Calculated properties

When an ordered monolayer of the phosphonic acid C11H26NO3P (R-PO(OH)2 → RPO3H* + H*, R = 11-aminoundecyl, H* on a surface anion) on (001) face of bare monoclinic HfO₂ (1-molecule cell, 3.79 molecules/nm²) is calculated with rev-vdW-DF2, the number of gauche defects in the chains is 0 per cell, the mean count of surface attachment bonds is 3 per molecule and the bond length ⟨r(O_mol–Hf_surf)⟩ is 2.29 Å.
We ran HSE06+D3(BJ)//r²SCAN+rVV10 on a single Ag adatom on α-cristobalite SiO2(101) with 2.4 OSiMe3 and 2.4 OH per nm² (unreacted with the surface) (remark: the same calculation in r2SCAN+rVV10 missed its lab check; an atom lies within the surface) and found that its adatom binding energy E_b, free-atom reference (positive = bound) is 0.48 eV.